Relaxed structures from a DFT study of these cases:
- an O vacancy with added H near the interface of SiO2 on the polar faces of GaN
- an O vacancy near the interface of SiO2 on the polar faces of GaN

They can include metastable forms and reference structures, such as a clean host or a free molecule. Learned potentials proposed many of the starting structures, and made any amorphous part.

A periodic cell (Ga79H7N75O72Si33, charge +3), relaxed in HSE06:
266
Lattice="11.4786 0 0 -0.4415 11.4701 0 0.483 -0.349 25.1699" pbc="T T T"
N 2.292 8.861 0.447
N 8.448 7.221 0.519
N 4.592 11.126 0.595
N 9.379 4.196 0.701
N 6.246 4.897 0.749
N 3.227 5.746 0.703
N 0.116 6.485 0.718
N 5.407 8.035 0.678
N 10.7 9.571 0.833
N 7.715 10.369 0.848
N 1.873 0.459 0.875
N 10.313 1.201 0.911
N 7.195 1.939 0.899
N 1.009 3.476 0.852
N 4.108 2.735 0.973
Ga 1.88 7.069 1.244
Ga 10.25 7.742 1.238
Ga 4.069 9.366 1.197
Ga 3.714 0.892 1.323
Ga 8.013 5.444 1.252
Ga 4.997 6.223 1.348
Ga 7.191 8.566 1.314
Ga 1.016 10.092 1.322
Ga 6.751 0.127 1.366
Ga 8.975 2.443 1.422
Ga 2.763 4.01 1.417
Ga 11.121 4.745 1.351
Ga 0.559 1.715 1.499
Ga 5.88 3.198 1.514
Ga 9.45 10.902 1.481
N 1.902 7.054 3.235
N 10.254 7.783 3.24
N 4.094 9.326 3.211
N 6.756 0.13 3.342
N 3.68 0.897 3.325
N 11.151 4.729 3.32
N 8.066 5.502 3.254
N 4.992 6.268 3.3
N 7.194 8.545 3.277
N 1.022 10.076 3.289
N 0.586 1.687 3.426
N 8.958 2.444 3.385
N 5.877 3.198 3.435
N 2.771 3.986 3.362
N 9.42 10.855 3.415
Ga 1.916 0.385 3.94
Ga 9.38 4.243 3.938
Ga 6.32 5.004 3.944
Ga 3.221 5.78 3.907
Ga 0.127 6.531 3.867
Ga 8.512 7.267 3.907
Ga 5.416 8.059 3.889
Ga 2.353 8.819 3.898
Ga 10.741 9.547 3.919
Ga 7.64 10.325 3.942
Ga 4.547 11.088 3.923
Ga 10.292 1.178 4
Ga 7.2 1.908 3.985
Ga 4.091 2.685 3.965
Ga 1.007 3.482 3.976
N 1.905 0.386 5.919
N 7.199 1.918 5.941
N 4.099 2.693 5.935
N 1.013 3.464 5.928
N 9.385 4.236 5.909
N 6.317 5 5.908
N 3.24 5.768 5.865
N 0.142 6.529 5.858
N 8.52 7.276 5.897
N 5.436 8.052 5.887
N 2.36 8.826 5.876
N 10.753 9.563 5.888
N 7.651 10.324 5.922
N 4.558 11.091 5.908
N 10.302 1.165 5.966
Ga 6.767 0.132 6.515
Ga 3.67 0.896 6.504
Ga 0.602 1.674 6.532
Ga 8.963 2.443 6.521
Ga 5.879 3.213 6.512
Ga 2.779 3.999 6.495
Ga 11.16 4.744 6.477
Ga 8.066 5.499 6.534
Ga 4.993 6.264 6.508
Ga 1.921 7.035 6.462
Ga 10.293 7.795 6.487
Ga 7.2 8.547 6.515
Ga 4.116 9.315 6.517
Ga 1.024 10.076 6.52
Ga 9.431 10.828 6.508
N 2.77 4.015 8.45
N 11.159 4.734 8.439
N 1.955 7.034 8.41
N 6.783 0.137 8.495
N 3.675 0.895 8.484
N 0.622 1.671 8.544
N 8.964 2.43 8.484
N 5.881 3.216 8.489
N 8.056 5.487 8.531
N 5.008 6.25 8.494
N 10.296 7.808 8.469
N 7.215 8.547 8.539
N 4.132 9.314 8.525
N 1.024 10.076 8.519
N 9.452 10.82 8.489
Ga 10.292 1.15 9.043
Ga 4.081 2.725 9.004
Ga 0.188 6.528 8.958
Ga 1.94 0.366 9.117
Ga 7.195 1.934 9.095
Ga 1.025 3.506 9.063
Ga 9.409 4.21 9.07
Ga 3.241 5.768 9.135
Ga 8.56 7.256 9.067
Ga 5.441 8.005 9.083
Ga 2.338 8.784 9.091
Ga 7.69 10.36 9.08
Ga 4.576 11.123 9.064
Ga 6.284 4.976 9.174
Ga 10.757 9.561 9.173
N 0.245 6.539 10.844
N 4.032 2.748 10.909
N 10.316 1.141 10.997
N 9.401 4.206 11.037
N 7.183 1.916 11.068
N 0.977 3.514 11.092
N 3.271 5.767 11.08
N 8.557 7.245 11.132
N 2.378 8.791 11.057
N 7.73 10.351 11.076
N 4.568 11.134 11.09
N 1.954 0.387 11.245
N 6.257 4.951 11.245
N 5.467 8.022 11.169
N 10.785 9.513 11.229
Ga 0.585 1.696 11.37
Ga 7.25 8.576 11.394
Ga 4.124 9.331 11.399
Ga 11.146 4.855 11.539
Ga 3.752 1.02 11.592
Ga 8.979 2.413 11.632
Ga 5.773 3.099 11.65
Ga 8.064 5.43 11.63
Ga 10.395 7.648 11.581
Ga 6.807 0.135 11.685
Ga 2.777 4.005 11.747
Ga 1.925 6.993 11.756
Ga 9.494 10.866 11.787
Ga 4.932 6.251 11.947
Ga 1.098 10.012 11.879
O 10.646 5.989 13.039
O 5.011 2.101 13.178
H 2.762 3.867 13.279
H 1.731 6.878 13.273
O 8.991 2.248 13.422
O 6.306 11.095 13.422
O 9.666 11.277 13.55
O 8.252 5.396 13.552
O 1.417 9.662 13.627
O 4.921 6.422 13.797
H 7.488 5.527 14.141
Si 9.762 5.615 14.318
Si 9.57 1.085 14.371
Si 5.018 2.461 14.751
Si 6.937 -0.032 14.941
O 3.193 8.056 14.934
O 6.169 3.582 14.962
Si 2.247 9.38 14.959
O 10.189 4.313 15.099
Si 4.008 6.66 15.133
O 3.288 10.655 15.1
O 8.324 0.602 15.332
O 10.704 1.731 15.331
O 2.96 5.409 15.28
O 9.601 6.894 15.268
O 3.611 2.826 15.411
O 5.57 1.021 15.491
O 1.065 3.518 15.722
O 5.842 10.286 15.875
Si 10.984 3.187 15.977
Si 2.587 3.996 15.975
O 7.44 5.737 15.967
Si 4.413 11.011 16.163
Si 6.831 4.232 16.305
O 1.366 9.368 16.284
Si 8.532 6.893 16.492
O 4.856 6.747 16.553
O 8.108 8.434 16.714
O 7.952 3.226 16.818
O 10.387 9.818 16.907
O 5.648 4.408 17.368
O 10.417 3.229 17.505
O 2.739 4.115 17.545
Si 0.391 9.547 17.544
Si 8.931 9.566 17.571
O 3.956 11.029 17.653
O 8.006 10.87 17.756
Si 5.303 5.914 17.909
O 9.163 6.356 17.86
Si 8.906 3.11 18.144
O 0.435 8.168 18.392
O 0.865 10.797 18.476
O 6.685 6.363 18.672
O 8.626 1.725 18.893
Si 2.768 4.878 18.961
O 4.102 5.817 18.965
O 6.389 0.273 19.147
Si 7.985 0.251 19.074
O 1.476 5.821 19.142
Si 8.209 5.9 19.109
O 9.289 9.103 19.072
Si 4.829 -0.093 19.209
O 8.454 4.295 19.157
O 4.031 1.267 19.491
Si 0.99 7.284 19.634
Si 1.144 -0.146 20.021
O 2.834 3.693 20.026
O 4.007 10.066 20.075
O 2.283 8.031 20.242
O 1.593 1.393 20.264
Si 3.034 2.149 20.422
Si 9.405 10.047 20.4
O 8.093 10.989 20.408
O 10.637 11.084 20.405
O 8.657 6.592 20.471
O 11.274 7.056 20.715
Si 2.827 9.37 20.969
O 1.617 10.439 21.006
Si 9.814 7.323 21.348
O 9.553 8.913 21.515
O 3.779 2.246 21.842
O 5.356 0.121 22.3
O 3.209 8.961 22.488
Si 4.78 1.504 22.858
O 9.661 6.734 22.862
O 5.719 8.979 23.384
O 4.954 4.55 23.459
O 11.068 4.578 23.54
O 1.123 7.631 23.522
O 9.776 2.23 23.625
O 5.98 2.275 23.627
O 8.364 4.418 23.64
O 2.342 5.042 23.553
O 6.967 6.58 23.655
Ga 5.595 10.722 23.735
O 7.78 -0.239 23.812
O 1.133 1.188 23.75
O 4.256 6.951 23.81
O 8.312 8.645 23.832
Si 2.27 8.695 23.805
O 9.902 10.662 23.837
Ga 0.772 5.879 23.922
O 1.594 10.182 23.9
O 3.72 0.941 24.014
Si 9.792 3.769 24.043
Ga 6.602 4.034 23.963
Si 8.516 7.061 23.955
Ga 10.86 0.9 24.1
Si 3.787 5.408 24.07
Si 5.729 7.582 24.073
Si 8.438 10.178 24.248
Si 2.294 0.252 24.288
H 7.652 1.559 25.044
H 1.498 3.065 25
H 11.135 9.349 24.988
H 4.703 2.413 25.131

A periodic cell (Ga79H7N75O72Si33, charge +1), relaxed in HSE06:
266
Lattice="11.4786 0 0 -0.4415 11.4701 0 0.483 -0.349 25.1699" pbc="T T T"
N 2.291 8.861 0.45
N 8.449 7.219 0.511
N 4.59 11.128 0.599
N 9.379 4.194 0.699
N 6.245 4.894 0.747
N 3.225 5.744 0.706
N 0.116 6.485 0.72
N 5.405 8.034 0.68
N 10.701 9.572 0.832
N 7.714 10.371 0.846
N 1.874 0.46 0.877
N 10.311 1.2 0.91
N 7.195 1.938 0.899
N 1.009 3.475 0.855
N 4.108 2.732 0.976
Ga 10.25 7.743 1.248
Ga 4.069 9.366 1.212
Ga 3.713 0.891 1.345
Ga 8.013 5.444 1.259
Ga 1.879 7.068 1.259
Ga 7.192 8.565 1.319
Ga 1.016 10.092 1.335
Ga 6.75 0.127 1.381
Ga 8.974 2.442 1.435
Ga 2.763 4.008 1.429
Ga 11.121 4.745 1.362
Ga 4.997 6.221 1.358
Ga 0.557 1.714 1.51
Ga 5.88 3.197 1.524
Ga 9.449 10.901 1.49
N 8.066 5.499 3.248
N 1.903 7.053 3.238
N 10.255 7.782 3.236
N 4.094 9.325 3.212
N 6.756 0.128 3.343
N 3.68 0.894 3.331
N 11.151 4.727 3.32
N 4.992 6.264 3.299
N 7.194 8.543 3.271
N 1.022 10.074 3.292
N 0.585 1.683 3.429
N 8.958 2.44 3.387
N 5.878 3.195 3.436
N 2.771 3.983 3.365
N 9.421 10.853 3.413
Ga 3.223 5.779 3.926
Ga 0.125 6.53 3.884
Ga 8.512 7.265 3.918
Ga 5.418 8.057 3.904
Ga 2.354 8.819 3.918
Ga 10.74 9.546 3.939
Ga 4.549 11.084 3.946
Ga 1.915 0.383 3.962
Ga 10.291 1.173 4.022
Ga 7.2 1.905 4.004
Ga 4.092 2.683 3.984
Ga 1.006 3.478 3.991
Ga 9.379 4.241 3.953
Ga 6.321 5.003 3.96
Ga 7.641 10.321 3.959
N 1.905 0.382 5.925
N 7.199 1.911 5.946
N 4.1 2.69 5.938
N 1.013 3.459 5.929
N 9.384 4.232 5.907
N 6.318 4.998 5.907
N 3.244 5.766 5.871
N 0.142 6.527 5.857
N 8.521 7.271 5.881
N 5.437 8.049 5.877
N 2.363 8.827 5.881
N 10.753 9.56 5.893
N 7.652 10.32 5.916
N 4.561 11.086 5.914
N 10.302 1.158 5.973
Ga 6.774 0.121 6.549
Ga 3.672 0.89 6.526
Ga 8.964 2.441 6.542
Ga 5.882 3.214 6.533
Ga 2.778 3.997 6.514
Ga 11.159 4.741 6.494
Ga 5.001 6.268 6.539
Ga 1.921 7.035 6.478
Ga 10.284 7.791 6.513
Ga 7.203 8.541 6.539
Ga 4.126 9.306 6.548
Ga 1.023 10.072 6.549
Ga 9.425 10.819 6.545
Ga 0.601 1.67 6.561
Ga 8.068 5.503 6.56
N 11.159 4.73 8.436
N 1.955 7.035 8.41
N 6.791 0.121 8.509
N 3.675 0.892 8.488
N 8.965 2.425 8.487
N 5.882 3.214 8.49
N 2.767 4.012 8.455
N 8.057 5.488 8.52
N 5.017 6.257 8.501
N 10.287 7.8 8.465
N 7.22 8.535 8.498
N 4.145 9.304 8.53
N 1.026 10.074 8.532
N 9.445 10.806 8.505
N 0.621 1.667 8.553
Ga 4.083 2.724 9.019
Ga 0.18 6.53 8.97
Ga 10.285 1.137 9.068
Ga 7.195 1.925 9.108
Ga 1.02 3.508 9.09
Ga 9.402 4.216 9.095
Ga 3.25 5.772 9.144
Ga 2.35 8.782 9.109
Ga 4.578 11.115 9.088
Ga 1.944 0.365 9.152
Ga 6.296 4.98 9.205
Ga 8.539 7.263 9.15
Ga 5.488 8.006 9.162
Ga 10.751 9.54 9.203
Ga 7.683 10.304 9.155
N 0.255 6.537 10.84
N 4.03 2.749 10.911
N 10.314 1.131 11.011
N 9.405 4.196 11.029
N 7.175 1.918 11.068
N 0.973 3.513 11.106
N 3.271 5.767 11.073
N 8.552 7.233 11.102
N 2.387 8.799 11.065
N 7.72 10.31 11.095
N 4.565 11.13 11.091
N 6.255 4.949 11.232
N 5.497 8.024 11.165
N 10.785 9.491 11.235
N 1.962 0.394 11.258
Ga 0.579 1.693 11.391
Ga 4.154 9.31 11.406
Ga 3.774 1.028 11.644
Ga 8.973 2.424 11.642
Ga 5.775 3.113 11.65
Ga 11.13 4.868 11.563
Ga 10.366 7.6 11.623
Ga 6.829 0.113 11.659
Ga 2.779 4.014 11.747
Ga 8.066 5.441 11.738
Ga 1.925 6.992 11.752
Ga 9.468 10.836 11.787
Ga 4.949 6.273 11.935
Ga 7.285 8.545 11.884
Ga 1.087 10.006 11.872
O 10.666 6.042 13.038
O 4.924 2.06 13.172
H 2.761 3.88 13.28
H 1.738 6.896 13.269
O 8.95 2.184 13.42
H 7.374 8.504 13.428
O 6.239 11.21 13.421
O 8.236 5.281 13.53
O 9.7 11.253 13.549
O 1.386 9.69 13.633
O 4.789 6.436 13.771
Si 9.64 5.591 14.228
Si 9.571 1.048 14.363
Si 4.976 2.455 14.739
Si 6.932 -0.021 14.938
O 6.11 3.588 14.89
O 10.207 4.322 15.031
O 3.123 8.071 14.977
Si 2.216 9.411 14.958
Si 3.946 6.672 15.127
O 3.272 10.678 15.087
O 9.591 6.864 15.235
O 8.343 0.546 15.345
O 10.693 1.722 15.317
O 2.909 5.414 15.326
O 3.577 2.817 15.422
O 5.558 1.041 15.517
O 1.045 3.489 15.716
Si 10.947 3.204 15.921
O 5.822 10.296 15.864
Si 2.551 3.983 15.98
O 7.381 5.806 16.013
Si 4.402 11.03 16.144
Si 6.803 4.294 16.188
O 1.346 9.449 16.294
Si 8.517 6.916 16.429
O 4.801 6.781 16.546
O 7.908 3.264 16.729
O 8.111 8.469 16.674
O 10.372 9.879 16.923
O 5.616 4.423 17.281
O 10.37 3.246 17.455
Si 0.371 9.589 17.548
Si 8.906 9.586 17.549
O 2.682 4.073 17.561
O 3.938 11.027 17.639
O 9.132 6.425 17.84
O 7.962 10.876 17.753
Si 5.281 5.913 17.859
Si 8.848 3.143 18.056
O 0.424 8.196 18.381
O 0.848 10.82 18.51
O 6.631 6.371 18.676
O 8.56 1.761 18.828
Si 2.744 4.875 18.948
O 4.083 5.796 18.931
Si 7.951 0.283 19.047
O 8.413 4.32 19.089
O 1.46 5.835 19.143
Si 8.171 5.926 19.054
O 9.265 9.133 19.059
Si 4.797 -0.085 19.188
O 6.354 0.288 19.158
O 3.986 1.269 19.475
Si 0.965 7.3 19.618
O 2.808 3.709 20.044
Si 1.124 -0.133 20.051
O 3.976 10.081 20.071
O 2.252 8.046 20.245
O 1.57 1.406 20.305
Si 3.017 2.162 20.422
O 8.624 6.588 20.442
Si 9.371 10.069 20.387
O 8.08 11.042 20.389
O 10.62 11.088 20.44
O 11.24 7.085 20.694
Si 2.806 9.379 20.971
O 1.601 10.452 21.035
Si 9.769 7.333 21.314
O 9.49 8.921 21.496
O 3.793 2.248 21.829
O 5.348 0.111 22.314
O 3.202 8.958 22.485
O 9.634 6.741 22.833
Si 4.779 1.504 22.855
O 5.71 8.979 23.392
O 4.948 4.546 23.466
O 11.057 4.595 23.537
O 1.12 7.635 23.525
O 9.788 2.235 23.614
O 5.983 2.275 23.617
O 8.36 4.412 23.637
O 2.339 5.045 23.555
O 6.96 6.582 23.655
O 7.777 -0.24 23.806
O 1.13 1.185 23.751
O 4.253 6.949 23.812
O 8.305 8.648 23.834
Si 2.271 8.696 23.81
Ga 5.59 10.723 23.753
O 9.898 10.664 23.832
Ga 0.77 5.884 23.93
Si 8.512 7.063 23.948
O 1.601 10.186 23.902
O 3.712 0.958 24.01
Si 9.79 3.772 24.044
Ga 6.598 4.032 23.97
Ga 10.857 0.9 24.107
Si 3.783 5.407 24.078
Si 5.724 7.583 24.08
Si 2.295 0.256 24.294
Si 8.435 10.18 24.25
H 7.652 1.556 25.045
H 1.499 3.062 25.004
H 11.138 9.349 24.987
H 4.697 2.406 25.134

A periodic cell (Ga79H7N75O72Si33, net moment 1 μB), relaxed in HSE06:
266
Lattice="11.4786 0 0 -0.4415 11.4701 0 0.483 -0.349 25.1699" pbc="T T T"
N 2.301 8.855 0.44
N 8.457 7.211 0.51
N 4.592 11.12 0.605
N 9.38 4.189 0.7
N 6.247 4.885 0.745
N 3.224 5.737 0.711
N 0.118 6.484 0.717
N 5.41 8.018 0.687
N 1.008 3.472 0.849
N 10.706 9.568 0.827
N 7.717 10.359 0.85
N 1.886 0.464 0.852
N 10.31 1.194 0.909
N 7.195 1.93 0.9
N 4.109 2.725 0.965
Ga 4.072 9.354 1.217
Ga 8.012 5.438 1.264
Ga 1.88 7.065 1.262
Ga 10.253 7.739 1.255
Ga 7.197 8.553 1.325
Ga 1.025 10.093 1.317
Ga 6.755 0.119 1.387
Ga 3.716 0.887 1.351
Ga 8.974 2.437 1.437
Ga 2.763 3.999 1.431
Ga 11.122 4.743 1.361
Ga 4.997 6.208 1.367
Ga 0.561 1.707 1.5
Ga 5.877 3.19 1.524
Ga 9.452 10.894 1.494
N 1.897 7.045 3.24
N 10.25 7.774 3.242
N 4.09 9.317 3.213
N 6.751 0.12 3.343
N 3.676 0.89 3.327
N 11.145 4.723 3.316
N 8.058 5.496 3.252
N 4.985 6.256 3.305
N 7.19 8.536 3.275
N 1.019 10.069 3.275
N 0.581 1.677 3.418
N 8.95 2.437 3.387
N 5.867 3.19 3.434
N 2.765 3.977 3.362
N 9.416 10.845 3.415
Ga 3.214 5.77 3.939
Ga 0.121 6.521 3.897
Ga 8.505 7.26 3.932
Ga 5.413 8.048 3.914
Ga 2.346 8.814 3.919
Ga 10.741 9.54 3.941
Ga 1.911 0.375 3.96
Ga 10.287 1.169 4.021
Ga 7.189 1.899 4.006
Ga 4.082 2.678 3.996
Ga 0.999 3.473 3.991
Ga 9.374 4.239 3.957
Ga 6.313 4.996 3.972
Ga 7.634 10.314 3.967
Ga 4.542 11.079 3.952
N 1.896 0.372 5.911
N 7.175 1.907 5.941
N 4.078 2.685 5.944
N 0.998 3.455 5.921
N 9.373 4.236 5.907
N 6.305 4.994 5.917
N 3.228 5.755 5.881
N 0.13 6.514 5.867
N 8.506 7.269 5.898
N 5.428 8.041 5.882
N 2.349 8.819 5.873
N 10.748 9.55 5.892
N 7.636 10.315 5.923
N 4.547 11.084 5.909
N 10.287 1.155 5.966
Ga 3.655 0.882 6.549
Ga 8.94 2.443 6.53
Ga 5.857 3.209 6.546
Ga 2.753 3.987 6.545
Ga 11.15 4.725 6.52
Ga 1.911 7.033 6.497
Ga 10.277 7.782 6.521
Ga 9.417 10.81 6.536
Ga 6.751 0.119 6.561
Ga 0.598 1.663 6.556
Ga 8.052 5.496 6.576
Ga 4.982 6.263 6.557
Ga 7.184 8.539 6.561
Ga 4.109 9.304 6.552
Ga 1.021 10.069 6.565
N 1.938 7.035 8.42
N 6.765 0.121 8.518
N 3.649 0.88 8.495
N 0.609 1.655 8.513
N 8.925 2.439 8.459
N 5.846 3.216 8.493
N 2.723 3.994 8.484
N 11.143 4.703 8.463
N 8.034 5.487 8.542
N 4.989 6.256 8.514
N 10.274 7.783 8.476
N 7.197 8.543 8.539
N 4.126 9.302 8.501
N 1.023 10.073 8.534
N 9.44 10.796 8.492
Ga 10.274 1.16 9.002
Ga 4.052 2.707 9.049
Ga 0.176 6.507 8.986
Ga 7.162 1.934 9.117
Ga 9.379 4.204 9.117
Ga 8.528 7.256 9.142
Ga 7.677 10.339 9.132
Ga 4.54 11.087 9.141
Ga 1.913 0.373 9.203
Ga 0.983 3.449 9.165
Ga 6.258 4.974 9.228
Ga 3.218 5.759 9.163
Ga 5.418 8.022 9.188
Ga 2.361 8.788 9.159
Ga 10.764 9.528 9.192
N 10.238 1.165 10.884
N 3.986 2.743 10.934
N 0.234 6.498 10.851
N 7.136 1.943 11.065
N 9.363 4.192 11.06
N 3.236 5.748 11.086
N 2.389 8.786 11.069
N 7.748 10.35 11.136
N 4.542 11.132 11.081
N 0.901 3.419 11.187
N 6.219 4.936 11.243
N 8.539 7.243 11.152
N 5.476 8.017 11.173
N 10.796 9.471 11.233
N 1.927 0.385 11.26
Ga 8.926 2.398 11.646
Ga 11.113 4.832 11.589
Ga 10.382 7.586 11.643
Ga 7.237 8.569 11.564
Ga 6.762 0.151 11.666
Ga 3.753 1.012 11.676
Ga 0.455 1.567 11.653
Ga 5.718 3.101 11.71
Ga 9.568 10.895 11.671
Ga 2.723 3.989 11.772
Ga 8.018 5.418 11.751
Ga 1.917 7.01 11.758
Ga 4.916 6.264 11.944
Ga 4.114 9.335 11.871
Ga 1.13 9.998 11.899
O 10.628 6.043 13.044
O 10.942 0.302 13.183
O 4.896 2.085 13.204
H 2.708 3.93 13.302
H 1.686 6.907 13.272
O 6.697 -0.076 13.434
O 8.973 2.019 13.421
O 8.174 5.361 13.546
O 1.419 9.752 13.672
O 4.802 6.421 13.779
H 7.347 9.152 13.852
Si 9.853 0.961 14.242
Si 9.598 5.603 14.233
Si 7.048 10.518 14.482
Si 4.94 2.461 14.799
O 8.507 11.176 14.793
O 6.051 3.658 14.897
Si 2.353 9.497 14.943
O 10.111 4.284 14.986
O 3.149 8.092 14.968
O 3.478 10.679 15.01
Si 3.935 6.694 15.116
O 3.488 2.943 15.314
O 2.825 5.508 15.312
O 9.598 6.863 15.257
O 10.619 1.715 15.443
O 5.381 1.235 15.748
O 0.967 3.564 15.69
O 6.053 10.32 15.736
Si 10.889 3.239 15.936
Si 2.487 4.056 15.926
O 7.388 5.827 16.047
Si 4.661 11.131 16.01
Si 6.776 4.308 16.189
O 1.49 9.562 16.299
O 4.806 6.777 16.529
Si 8.525 6.937 16.453
O 7.895 3.278 16.719
O 8.171 8.514 16.663
O 10.472 9.868 16.876
O 5.634 4.444 17.329
O 10.342 3.346 17.473
O 2.634 4.134 17.51
Si 0.473 9.593 17.516
Si 8.999 9.642 17.51
O 4.205 10.838 17.524
O 8.085 10.962 17.699
Si 5.276 5.941 17.858
O 9.128 6.469 17.873
Si 8.817 3.195 18.056
O 0.508 8.175 18.318
O 0.891 10.801 18.53
O 6.611 6.437 18.685
O 8.574 1.813 18.836
Si 2.752 4.875 18.919
O 4.067 5.83 18.918
Si 8.003 0.314 19.011
O 9.348 9.188 19.026
Si 4.872 -0.168 19.056
O 8.358 4.362 19.091
Si 8.14 5.969 19.065
O 6.416 0.275 19.169
O 1.462 5.809 19.203
O 3.994 1.168 19.315
Si 0.987 7.302 19.599
O 2.9 3.662 19.955
O 4.026 10.048 20.023
Si 1.187 -0.136 20.059
O 2.263 8.049 20.244
O 1.635 1.404 20.282
Si 3.112 2.108 20.304
Si 9.426 10.101 20.37
O 8.148 11.081 20.352
O 8.604 6.619 20.456
O 10.69 11.095 20.483
O 11.231 7.13 20.655
Si 2.863 9.376 20.946
O 1.677 10.467 21.046
Si 9.77 7.361 21.301
O 9.482 8.946 21.481
O 3.931 2.201 21.69
O 5.355 0.056 22.339
O 3.239 8.934 22.468
Si 4.82 1.483 22.812
O 9.652 6.755 22.822
O 5.728 8.962 23.41
O 4.939 4.505 23.487
O 11.06 4.598 23.543
O 1.136 7.64 23.516
O 9.791 2.235 23.616
O 6.024 2.253 23.58
O 8.367 4.414 23.637
O 2.339 5.041 23.558
O 1.121 1.177 23.74
O 6.974 6.568 23.656
O 7.787 -0.249 23.816
O 4.271 6.925 23.809
O 8.315 8.637 23.835
Si 2.297 8.695 23.787
Ga 5.601 10.703 23.779
O 9.905 10.652 23.837
Ga 0.774 5.891 23.928
Si 8.526 7.053 23.943
O 1.647 10.193 23.88
O 3.697 1.022 23.956
Si 9.795 3.771 24.047
Ga 6.606 4.012 23.965
Ga 10.854 0.892 24.106
Si 3.785 5.391 24.085
Si 5.737 7.563 24.089
Si 2.311 0.27 24.265
Si 8.442 10.168 24.254
H 7.65 1.546 25.046
H 1.5 3.064 24.998
H 11.133 9.341 24.983
H 4.679 2.393 25.121
